Relaxed structures from a DFT study of these cases:
- an O vacancy with added N near the interface of amorphous Al2O3 on amorphous InGa3Zn2O8
- an O vacancy near the interface of amorphous Al2O3 on amorphous InGa3Zn2O8

They can include metastable forms and reference structures, such as a clean host or a free molecule. Learned potentials proposed many of the starting structures, and made any amorphous part.

A periodic cell (Al52Ga30In10NO157Zn20, charge +5), relaxed in HSE06:
270
Lattice="11 0 0 0 11 0 0 0 25.3497" pbc="T T T"
O 7.953 9.484 0.035
Ga 8.374 3.937 0.229
O 0.401 9.961 0.307
In 2.489 3.607 0.379
Zn 7.357 0.321 0.538
Zn 3.765 0.493 0.612
Ga 3.131 6.956 0.694
O 9.062 5.64 0.754
Ga 9.673 9.266 0.817
O 5.71 2.908 1.143
Ga 5.47 4.734 1.073
O 3.713 5.277 1.062
In 0.058 6.165 1.224
O 1.551 7.734 1.183
N 5.434 8.407 1.23
O 3.063 2.112 1.665
O 0.201 1.111 1.773
Zn 8.258 6.886 1.806
O 4.55 7.801 1.821
O 8.759 3.242 1.862
O 3.362 10.059 1.856
Zn 1.518 9.644 1.969
O 6.235 0.292 2.149
O 8.967 10.513 2.104
O 9.956 7.881 2.154
Zn 10.608 2.877 2.307
O 0.688 4.483 2.363
Ga 5.976 1.99 2.696
O 6.043 5.268 2.769
O 7.315 7.895 3.009
Ga 10.243 0.301 3.204
Zn 8.005 4.127 3.366
In 7.303 9.941 3.383
Ga 2.805 2.019 3.458
O 0.393 9.817 3.591
Ga 3.948 10.033 3.573
O 4.607 2.583 3.867
O 0.902 6.783 3.881
Ga 10.615 8.084 3.893
O 7.196 2.465 3.968
Zn 4.633 4.658 4.039
Ga 1.248 4.878 4.081
Ga 6.681 6.616 4.117
O 2.886 0.397 4.232
O 10.027 1.857 4.229
O 5.526 9.777 4.413
O 1.767 3.032 4.517
O 8.079 5.541 4.626
O 3.016 5.328 4.83
O 3.101 8.843 4.873
O 8.652 10.692 4.852
Zn 1.665 10.25 5.126
Ga 8.279 1.529 5.16
O 5.325 7.124 5.173
Zn 2.279 7.15 5.263
O 9.839 8 5.51
Ga 5.399 2.449 5.607
O 5.774 4.258 5.695
O 0.411 4.72 5.766
Zn 10.618 2.937 5.89
Ga 4.774 8.79 5.925
O 6.606 1.152 6.094
O 8.72 2.79 6.503
Zn 4.686 5.915 6.521
Zn 10.568 6.363 6.52
In 2.355 3.856 6.555
In 7.636 4.824 6.647
In 9.032 9.537 6.674
O 0.605 10.278 6.668
O 3.951 2.417 6.758
O 4.471 10.391 6.911
O 1.384 7.15 7.035
O 6.979 9.146 7.116
Ga 6.223 10.806 7.332
O 0.883 2.503 7.446
O 9.209 5.66 7.595
Zn 1.428 0.642 7.724
O 6.204 6.03 7.735
O 4.203 7.975 7.678
Ga 0.85 8.74 7.734
O 3.505 5.09 7.796
O 8.842 0.143 8.103
O 10.102 8.618 8.312
Ga 4.371 1.877 8.459
In 8.003 2.09 8.493
Ga 3.804 9.739 8.577
O 6.055 1.111 8.684
O 3.075 0.659 8.83
O 7.085 3.943 8.772
Zn 2.901 6.721 8.785
In 6.137 7.823 8.832
O 2.036 9.337 8.939
Ga 5.367 4.797 8.976
Ga 0.332 2.723 9.253
Zn 8.856 5.025 9.36
O 9.585 3.139 9.546
O 5.401 9.668 9.573
O 0.239 0.842 9.663
O 4.466 3.255 9.666
O 1.577 3.933 9.844
Ga 9.567 10.941 9.829
Ga 9.485 7.854 9.852
O 4.804 6.282 9.985
O 7.756 7.321 9.975
Zn 1.899 0.003 10.343
O 10.024 6.216 10.454
Zn 6.208 0.193 10.563
O 8.158 0.98 10.55
O 2.026 6.918 10.575
Ga 3.047 3.326 10.842
O 9.826 9.43 10.9
In 0.732 5.386 11.199
O 2.952 9.796 11.345
O 2.404 1.732 11.515
In 9.094 2.552 11.694
Ga 4.441 6.34 11.8
Zn 7.853 6.323 11.756
Ga 2.171 8.269 11.864
O 10.928 3.526 11.994
O 3.53 4.655 12.033
O 5.283 1.003 12.063
O 8.155 4.429 12.122
O 6.07 6.903 12.417
Zn 3.638 0.139 12.547
O 10.266 1.075 12.804
Ga 1.05 1.525 12.807
Ga 9.857 9.069 12.761
O 8.481 7.856 12.943
O 3.45 7.439 12.961
O 0.613 8.28 12.968
O 0.677 5.581 13.306
Ga 6.168 1.832 13.403
O 1.921 0.048 13.523
Ga 6.727 8.255 13.524
O 8.012 2.085 13.625
O 5.985 3.644 13.691
Al 0.038 4.017 13.717
Zn 4.122 4.117 13.75
Al 7.791 4.087 13.826
O 6.556 10.041 13.786
O 1.248 2.799 14.082
Al 0.72 7.016 14.253
O 9.704 10.029 14.333
Ga 9.415 0.941 14.567
O 9.513 4.01 14.611
O 7.499 5.606 14.802
Al 3.726 7.486 14.79
O 4.213 5.705 14.995
O 5.526 1.358 15.121
O 5.779 7.627 15.09
O 3.321 9.277 15.092
Al 1.96 10.454 15.148
O 2.09 6.777 15.294
O 10.319 7.258 15.256
Al 6.479 10.846 15.316
O 3.312 3.4 15.463
Al 5.88 5.809 15.624
Al 8.773 6.489 15.739
Al 9.951 8.976 15.748
Al 1.46 2.476 15.838
Al 2.569 5.081 15.82
O 8.071 0.359 15.94
O 10.513 1.876 15.931
O 2.308 0.92 16.057
Al 4.838 2.721 16.139
O 0.862 4.251 16.093
O 8.316 8.232 16.117
O 0.625 9.653 16.091
Al 9.824 3.55 16.394
O 5.846 4.16 16.49
O 5.747 9.826 16.532
Al 6.606 8.228 16.714
Al 4.073 9.371 16.694
O 8.12 2.877 17.044
O 9.022 5.19 16.964
O 4.127 7.665 17.021
O 6.741 6.407 17.193
Al 7.348 4.452 17.388
Al 8.056 1.196 17.503
O 2.7 5.24 17.565
O 4.449 1.98 17.656
O 2.986 10.201 17.707
O 1.632 2.522 17.787
Al 1.18 9.635 17.823
Al 2.812 1.043 17.893
Al 2.901 6.917 18.01
Al 1.193 4.331 18.113
O 10.39 3.483 18.201
O 1.556 7.981 18.292
O 10.4 9.11 18.39
O 6.645 0.601 18.464
Al 10.999 1.806 18.507
O 0.228 5.787 18.484
O 6.89 8.561 18.454
O 0.995 0.237 18.624
O 9.419 0.78 18.558
Al 9.598 5.132 18.904
Al 7.374 6.893 18.952
Al 10.915 7.443 19.009
O 7.544 4.915 19.118
O 9.124 6.922 19.142
Al 5.299 1.635 19.211
Al 6.51 10.045 19.385
Al 9.541 10.224 19.438
O 3.576 6.605 19.622
O 3.64 0.992 19.661
O 1.828 4.241 20.012
O 4.95 9.349 19.971
O 6.236 2.918 20.117
O 0.48 1.93 20.243
O 6.143 6.637 20.302
O 8.021 9.876 20.313
Al 4.71 7.679 20.435
Al 0.998 0.24 20.481
Al 6.336 4.758 20.543
O 9.95 4.837 20.629
Al 3.087 5.261 20.621
O 2.203 9.895 20.563
Al 3.869 10.579 20.683
O 0.578 7.334 20.759
O 5.945 0.476 20.891
O 10.482 10.39 20.9
Al 1.347 3.021 21.229
O 4.567 4.507 21.26
Al 6.987 1.928 21.433
Al 0.312 5.694 21.545
Al 1.77 8.462 21.477
O 3.538 8.012 21.784
O 8.569 2.645 21.901
Al 7.91 9.953 22.046
Al 9.078 4.379 22.107
O 7.307 4.924 22.107
O 2.246 5.804 22.119
O 2.779 2.51 22.219
O 1.099 0.536 22.274
O 0.433 3.959 22.386
O 3.935 10.984 22.438
Al 4.289 3.335 22.591
O 7.658 0.578 22.695
Al 10.744 10.366 22.706
O 5.759 2.292 22.779
O 10 6.001 22.802
O 9.25 9.135 22.823
Al 5.645 0.225 22.898
O 6.367 9.489 22.876
Al 3.429 6.786 23.04
O 0.941 8.99 23.01
Al 2.567 0.897 23.063
Al 8.819 1.797 23.507
Al 6.607 5.752 23.505
O 4.961 6.175 23.455
Al 9.4 7.471 23.493
O 7.644 7.166 23.849
O 10.144 0.637 23.983
O 9.402 3.671 24.003
Al 0.164 4.019 24.099
Al 6.867 8.664 24.317
O 4.198 3.325 24.377
O 2.698 7.619 24.391
O 2.247 0.578 24.732
O 5.41 0.6 24.721
Al 5.79 2.386 24.714
Al 1.08 8.452 24.727
O 7.641 2.075 24.886
O 10.39 7.79 24.915
O 0.734 2.646 25.016
O 6.704 4.734 24.997
O 1.119 5.187 25.014
Al 0.53 0.871 25.325
O 5.392 8.219 25.332

A periodic cell (Al52Ga30In10NO157Zn20, charge +4, net moment 1 μB), relaxed in HSE06:
270
Lattice="11 0 0 0 11 0 0 0 25.3497" pbc="T T T"
O 7.926 9.511 0.022
O 5.357 8.187 0.107
O 0.27 9.92 0.246
Ga 8.378 3.918 0.299
In 2.514 3.77 0.396
Zn 7.462 0.361 0.626
Zn 3.711 0.542 0.606
Ga 3.229 7.187 0.794
O 3.739 5.426 0.945
Ga 9.56 9.134 0.872
Ga 5.494 4.886 1.079
O 9.018 5.474 1.14
O 5.752 3.037 1.187
In 0.004 6.197 1.22
O 1.521 7.781 1.197
N 5.487 8.595 1.359
O 3.064 2.197 1.628
O 9.002 2.83 1.649
Zn 10.932 2.885 1.74
O 0.34 0.99 1.781
O 3.24 10.103 1.802
Zn 1.385 9.761 1.919
O 4.549 7.87 2.072
O 8.953 10.541 2.094
O 6.247 0.336 2.188
O 0.859 4.49 2.245
O 9.892 7.831 2.227
Ga 5.999 2.046 2.697
O 5.881 5.545 2.768
Zn 8.391 6.325 2.786
Ga 10.216 0.389 3.167
O 7.405 7.875 3.302
Ga 2.823 2.018 3.423
Zn 8.735 3.536 3.392
In 7.306 9.931 3.376
Ga 3.857 9.964 3.495
Ga 5.728 7.31 3.572
O 0.338 9.872 3.601
O 4.613 2.606 3.86
O 0.871 6.74 3.886
Ga 10.646 8.108 3.902
O 7.228 2.424 3.981
Zn 4.7 4.669 4.046
Ga 1.233 4.82 4.025
O 2.954 0.398 4.224
O 5.433 9.439 4.243
O 9.909 1.856 4.295
O 8.66 5.156 4.327
O 1.709 2.953 4.475
O 2.989 5.252 4.733
O 2.982 8.838 4.871
O 8.593 10.639 4.894
Zn 1.629 10.318 5.088
Ga 8.2 1.44 5.249
Zn 2.285 7.06 5.247
O 5.084 7.064 5.246
O 9.906 8.005 5.541
Ga 5.404 2.418 5.585
O 5.847 4.226 5.663
O 0.407 4.675 5.734
Zn 10.561 2.923 5.916
Ga 4.602 8.745 5.97
O 6.513 1.036 6.055
In 7.754 4.917 6.222
O 8.628 2.785 6.539
In 2.317 3.822 6.476
Zn 10.605 6.337 6.459
Zn 4.745 5.732 6.601
O 0.595 10.311 6.648
O 3.956 2.434 6.726
In 8.996 9.499 6.673
O 4.449 10.358 6.905
O 1.381 7.165 7.036
O 6.972 9.102 7.151
O 0.874 2.47 7.426
Ga 6.201 10.754 7.419
O 9.155 5.656 7.46
Zn 1.46 0.622 7.722
O 3.335 5.111 7.697
Ga 0.83 8.764 7.689
O 6.285 5.871 7.763
O 4.189 7.968 7.773
O 8.795 0.156 8.097
O 10.097 8.663 8.323
Ga 4.367 1.93 8.434
In 8.01 2.156 8.534
Ga 3.795 9.742 8.614
O 6.062 1.185 8.655
Zn 2.828 6.677 8.722
O 3.102 0.687 8.839
In 6.145 7.782 8.782
O 2.002 9.397 8.907
Ga 0.376 2.709 9.233
Ga 5.606 4.779 9.185
O 7.208 3.925 9.317
Zn 8.853 5.053 9.251
O 9.655 3.153 9.523
O 5.468 9.736 9.493
O 4.466 3.31 9.632
O 0.247 0.835 9.667
O 1.595 3.933 9.847
Ga 9.565 10.951 9.799
Ga 9.482 7.879 9.851
O 4.867 6.272 10.008
O 7.751 7.348 9.978
Zn 1.897 0.011 10.34
O 10.05 6.218 10.348
Zn 6.232 0.247 10.545
O 8.175 1.002 10.555
O 2.046 6.913 10.564
Ga 3.068 3.349 10.835
O 9.823 9.449 10.899
In 0.718 5.387 11.171
O 2.98 9.795 11.314
O 2.426 1.749 11.517
In 9.095 2.603 11.661
Zn 7.851 6.324 11.743
Ga 4.454 6.351 11.808
Ga 2.183 8.271 11.846
O 10.95 3.526 11.995
O 3.559 4.66 12.042
O 5.299 1.018 12.061
O 8.222 4.475 12.186
O 6.081 6.902 12.442
Zn 3.64 0.162 12.523
O 10.269 1.104 12.805
Ga 1.053 1.552 12.799
Ga 9.861 9.088 12.753
O 8.494 7.864 12.936
O 3.457 7.452 12.958
O 0.624 8.296 12.954
O 0.655 5.598 13.282
Ga 6.182 1.847 13.405
O 1.929 0.062 13.511
Ga 6.744 8.258 13.536
O 8.023 2.104 13.629
O 6.001 3.659 13.694
Al 0.037 4.03 13.713
Zn 4.138 4.128 13.763
O 6.566 10.045 13.793
Al 7.81 4.097 13.856
O 1.252 2.816 14.09
Al 0.72 7.026 14.236
O 9.712 10.041 14.329
Ga 9.421 0.958 14.558
O 9.529 4.021 14.637
O 7.505 5.612 14.832
Al 3.726 7.489 14.791
O 4.221 5.714 15.007
O 5.533 1.37 15.122
O 5.79 7.637 15.103
O 3.322 9.28 15.089
Al 1.965 10.463 15.139
O 2.089 6.772 15.275
O 10.326 7.266 15.252
Al 6.482 10.855 15.32
O 3.32 3.41 15.471
Al 5.885 5.824 15.646
Al 9.956 8.985 15.743
Al 1.456 2.481 15.846
Al 2.57 5.087 15.832
Al 8.787 6.492 15.753
O 8.078 0.366 15.935
O 10.519 1.88 15.94
O 2.307 0.927 16.054
O 0.867 4.257 16.109
O 8.327 8.237 16.122
O 0.629 9.658 16.085
Al 4.841 2.725 16.151
Al 9.833 3.555 16.41
O 5.848 4.168 16.506
O 5.747 9.83 16.531
Al 6.622 8.245 16.729
Al 4.074 9.371 16.692
O 8.126 2.879 17.049
O 9.024 5.196 16.982
O 4.115 7.665 17.022
O 6.738 6.424 17.214
Al 7.353 4.452 17.403
Al 8.061 1.194 17.504
O 2.698 5.248 17.576
O 4.448 1.972 17.659
O 2.982 10.198 17.7
O 1.633 2.523 17.794
Al 1.175 9.633 17.821
Al 2.807 1.039 17.899
Al 2.902 6.923 18.032
Al 1.193 4.333 18.128
O 10.391 3.479 18.213
O 1.549 7.98 18.292
O 6.65 0.598 18.447
O 10.392 9.108 18.393
Al 10.997 1.798 18.514
O 0.219 5.786 18.491
O 6.912 8.586 18.467
O 1 0.235 18.618
O 9.417 0.768 18.567
Al 9.593 5.132 18.923
Al 7.369 6.904 18.968
Al 10.912 7.443 19.021
O 7.543 4.916 19.128
Al 5.295 1.62 19.219
O 9.12 6.923 19.166
Al 6.505 10.063 19.419
Al 9.519 10.208 19.457
O 3.562 6.608 19.645
O 3.618 0.988 19.658
O 1.817 4.247 20.03
O 4.948 9.332 19.985
O 6.218 2.923 20.113
O 0.482 1.917 20.246
O 6.132 6.638 20.302
O 8.006 9.879 20.367
Al 1.006 0.224 20.479
Al 6.318 4.757 20.55
Al 4.697 7.673 20.477
O 9.948 4.818 20.64
O 2.217 9.887 20.573
Al 3.068 5.272 20.656
Al 3.889 10.586 20.695
O 5.909 0.479 20.826
O 0.582 7.322 20.763
O 10.496 10.364 20.889
Al 1.334 3.016 21.235
O 4.549 4.503 21.265
Al 6.942 1.917 21.436
Al 1.763 8.459 21.495
Al 0.297 5.692 21.572
O 3.519 8.004 21.811
O 8.529 2.64 21.901
Al 9.048 4.378 22.114
O 7.289 4.929 22.104
Al 7.861 9.927 22.112
O 2.761 2.505 22.23
O 2.23 5.803 22.158
O 1.092 0.514 22.27
O 0.416 3.933 22.404
O 3.94 10.988 22.45
Al 4.271 3.337 22.6
O 7.592 0.576 22.695
Al 10.726 10.348 22.699
O 5.723 2.284 22.778
O 9.962 6.008 22.788
O 9.249 9.141 22.83
Al 5.622 0.235 23.005
O 0.908 8.96 23.02
O 6.325 9.492 22.96
Al 2.558 0.885 23.056
Al 3.412 6.798 23.097
O 4.971 6.205 23.422
Al 8.765 1.804 23.507
Al 6.607 5.762 23.513
Al 9.365 7.475 23.497
O 7.625 7.182 23.848
O 10.118 0.667 23.941
O 9.359 3.69 24.006
Al 0.121 3.989 24.108
O 4.183 3.367 24.381
O 2.69 7.656 24.43
Al 6.771 8.62 24.422
O 2.189 0.569 24.711
Al 1.04 8.419 24.749
O 5.328 0.673 24.767
Al 5.766 2.441 24.76
O 7.587 2.068 24.872
O 10.347 7.7 24.944
O 6.728 4.746 24.996
O 1.043 5.188 24.976
O 0.659 2.645 25.125
Al 0.487 0.798 25.28

A periodic cell (Al52Ga30In10NO157Zn20, charge +4, net moment 1 μB), relaxed in HSE06:
270
Lattice="11 0 0 0 11 0 0 0 25.3497" pbc="T T T"
O 7.942 9.444 0.036
Ga 8.349 3.977 0.237
O 0.384 9.954 0.311
In 2.493 3.648 0.386
Zn 7.307 0.298 0.531
Zn 3.774 0.437 0.613
O 8.907 5.707 0.785
Ga 3.211 7.101 0.839
Ga 9.659 9.278 0.827
O 3.689 5.3 1.031
N 5.774 7.526 1.001
Ga 5.469 4.833 1.081
O 5.7 2.977 1.157
In 10.939 6.182 1.202
O 1.522 7.724 1.224
O 3.057 2.097 1.641
Zn 7.912 7.08 1.574
O 0.201 1.127 1.765
O 3.361 9.946 1.807
O 8.762 3.268 1.857
O 4.765 7.546 1.852
Zn 1.495 9.611 1.983
O 9.876 7.884 2.119
O 8.931 10.556 2.094
O 6.185 0.306 2.159
Zn 10.597 2.89 2.298
O 0.637 4.512 2.361
Ga 5.954 2.025 2.682
O 6.105 5.247 2.808
Ga 10.232 0.318 3.178
O 7.444 7.976 3.179
Zn 7.972 4.178 3.334
Ga 2.795 2.015 3.433
In 7.279 9.997 3.422
Ga 3.952 9.987 3.512
O 0.338 9.81 3.579
O 4.584 2.605 3.865
O 0.826 6.789 3.921
Ga 10.51 8.071 3.857
O 7.18 2.486 3.96
Zn 4.641 4.702 4.033
O 2.867 0.362 4.149
Ga 1.218 4.89 4.065
Ga 6.726 6.655 4.148
O 10.021 1.864 4.223
O 5.491 9.81 4.438
O 1.754 3.028 4.5
O 8.084 5.532 4.677
O 2.995 5.337 4.811
O 3.082 8.824 4.849
O 8.632 10.725 4.882
Ga 8.272 1.564 5.148
Zn 1.644 10.235 5.072
O 5.33 7.13 5.186
Zn 2.233 7.151 5.254
O 9.844 8.025 5.533
Ga 5.38 2.465 5.591
O 5.751 4.266 5.718
O 0.411 4.718 5.772
Zn 10.626 2.931 5.87
Ga 4.729 8.788 5.907
O 6.593 1.18 6.095
O 8.724 2.8 6.508
In 2.358 3.867 6.525
Zn 4.689 5.922 6.525
Zn 10.554 6.368 6.499
In 7.637 4.825 6.651
In 9.024 9.557 6.676
O 0.642 10.291 6.657
O 3.931 2.404 6.752
O 4.448 10.386 6.918
O 1.383 7.149 7.058
O 6.984 9.169 7.147
Ga 6.201 10.818 7.297
O 0.89 2.502 7.438
O 9.206 5.682 7.609
Zn 1.483 0.658 7.679
O 6.207 6.034 7.748
O 4.195 7.975 7.682
Ga 0.849 8.755 7.724
O 3.503 5.09 7.792
O 8.867 0.163 8.106
O 10.106 8.651 8.324
Ga 4.372 1.882 8.454
In 8.001 2.088 8.485
Ga 3.802 9.732 8.588
O 6.05 1.101 8.679
O 3.077 0.664 8.84
O 7.086 3.941 8.782
Zn 2.871 6.724 8.758
In 6.135 7.835 8.827
O 2.033 9.335 8.945
Ga 5.366 4.803 8.975
Ga 0.335 2.713 9.239
Zn 8.862 5.016 9.356
O 9.589 3.137 9.546
O 5.378 9.655 9.607
O 0.237 0.85 9.686
O 4.467 3.257 9.664
O 1.573 3.929 9.848
Ga 9.484 7.86 9.845
Ga 9.573 10.943 9.83
O 4.806 6.282 9.99
O 7.751 7.355 9.989
Zn 1.884 10.991 10.331
O 10.01 6.221 10.465
Zn 6.207 0.189 10.556
O 8.157 0.977 10.555
O 2.017 6.914 10.571
Ga 3.048 3.328 10.841
O 9.831 9.433 10.907
In 0.723 5.383 11.195
O 2.935 9.8 11.353
O 2.415 1.734 11.522
In 9.098 2.55 11.689
Zn 7.862 6.329 11.75
Ga 4.45 6.338 11.799
Ga 2.17 8.262 11.859
O 10.93 3.525 12.002
O 3.537 4.652 12.038
O 5.289 1.002 12.065
O 8.162 4.431 12.124
O 6.078 6.896 12.427
Zn 3.632 0.152 12.534
O 10.272 1.079 12.81
Ga 1.055 1.53 12.807
Ga 9.862 9.069 12.763
O 3.456 7.439 12.956
O 8.489 7.853 12.953
O 0.617 8.279 12.972
O 0.673 5.583 13.305
Ga 6.173 1.833 13.403
O 1.926 0.056 13.532
Ga 6.735 8.254 13.527
O 8.018 2.087 13.625
O 5.991 3.645 13.692
Al 0.045 4.018 13.723
Zn 4.128 4.118 13.755
Al 7.798 4.09 13.826
O 6.569 10.042 13.789
O 1.261 2.803 14.085
Al 0.722 7.015 14.255
O 9.713 10.03 14.336
Ga 9.425 0.943 14.568
O 9.519 4.008 14.615
O 7.507 5.609 14.804
Al 3.731 7.486 14.784
O 4.221 5.707 14.999
O 5.536 1.362 15.124
O 5.784 7.631 15.092
O 3.327 9.275 15.093
Al 1.97 10.459 15.154
O 2.097 6.777 15.288
O 10.325 7.26 15.264
Al 6.489 10.849 15.318
O 3.323 3.404 15.473
Al 5.888 5.815 15.627
Al 8.775 6.494 15.746
Al 1.473 2.481 15.843
Al 2.577 5.087 15.831
Al 9.96 8.98 15.753
O 8.083 0.361 15.94
O 10.524 1.878 15.93
O 2.32 0.925 16.063
Al 4.848 2.72 16.148
O 0.874 4.255 16.093
O 8.323 8.239 16.121
O 0.633 9.659 16.095
Al 9.832 3.549 16.398
O 5.855 4.164 16.492
O 5.752 9.826 16.527
Al 6.614 8.235 16.723
Al 4.081 9.368 16.695
O 8.129 2.875 17.045
O 9.028 5.189 16.963
O 4.136 7.664 17.029
O 6.751 6.415 17.191
Al 7.358 4.45 17.39
Al 8.067 1.193 17.507
O 2.708 5.249 17.575
O 4.465 1.979 17.665
O 2.995 10.2 17.704
O 1.644 2.527 17.792
Al 1.189 9.638 17.829
Al 2.825 1.043 17.904
Al 2.915 6.924 18.031
Al 1.2 4.337 18.125
O 10.401 3.483 18.2
O 1.563 7.983 18.29
O 10.409 9.116 18.394
O 6.657 0.59 18.451
Al 0.012 1.807 18.516
O 0.228 5.795 18.471
O 6.897 8.569 18.461
O 1.013 0.24 18.629
O 9.434 0.781 18.561
Al 9.603 5.14 18.903
Al 7.376 6.899 18.961
Al 10.924 7.447 19.016
O 7.551 4.924 19.111
O 9.129 6.93 19.142
Al 5.318 1.623 19.226
Al 6.517 10.051 19.408
Al 9.554 10.227 19.45
O 3.572 6.62 19.648
O 3.647 0.984 19.66
O 1.817 4.257 20.019
O 4.962 9.341 20.001
O 6.27 2.916 20.099
O 0.493 1.928 20.247
O 6.144 6.635 20.303
O 8.035 9.884 20.325
Al 1.019 0.238 20.493
Al 6.336 4.75 20.535
Al 4.713 7.676 20.486
O 9.961 4.834 20.617
Al 3.085 5.267 20.638
O 2.222 9.889 20.575
Al 3.886 10.584 20.702
O 0.592 7.336 20.759
O 5.953 0.492 20.86
O 10.504 10.387 20.904
Al 1.345 3.027 21.236
O 4.563 4.471 21.209
Al 6.999 1.94 21.439
Al 1.782 8.46 21.501
Al 0.317 5.696 21.553
O 3.538 8.005 21.829
O 8.589 2.641 21.909
Al 9.092 4.378 22.102
O 7.318 4.91 22.08
O 2.239 5.8 22.137
Al 7.92 9.962 22.061
O 2.778 2.519 22.21
O 1.117 0.532 22.281
O 3.955 0.011 22.446
O 0.411 3.953 22.387
Al 4.29 3.35 22.59
O 7.651 0.59 22.697
Al 10.761 10.362 22.721
O 5.765 2.309 22.771
O 9.988 6.006 22.776
O 9.266 9.145 22.823
Al 5.66 0.25 22.931
O 6.372 9.508 22.865
O 0.954 8.98 23.029
Al 2.579 0.913 23.081
Al 3.417 6.777 23.098
O 4.944 6.083 23.358
Al 8.816 1.803 23.531
Al 6.603 5.737 23.476
Al 9.399 7.472 23.483
O 7.644 7.156 23.791
O 10.148 0.638 23.981
O 9.395 3.673 24.021
Al 0.156 3.986 24.107
Al 6.834 8.636 24.299
O 4.17 3.304 24.364
O 2.705 7.594 24.459
O 2.255 0.526 24.734
O 5.42 0.638 24.736
Al 5.795 2.449 24.734
Al 1.089 8.422 24.755
O 7.638 2.069 24.903
O 6.66 4.671 24.935
O 10.393 7.771 24.903
O 0.782 2.617 24.98
O 1.029 5.176 25.032
Al 0.548 0.857 25.326
O 5.422 8.2 25.256
